With PBEsol, we obtain for the band of the antisymmetric C-H stretch of CH2 bonded to C and N (the higher in wavenumber of 2 such; one mode per cell) at the reacting site after the step Hf(NEtMe)4 → Hf(NEtMe)3* + NEtMe* on Si(100)-p(2×2) (clean, buckled dimers) (1.2 nm² cell) (remark: the product may have lower forms) a harmonic frequency of 2914 1/cm.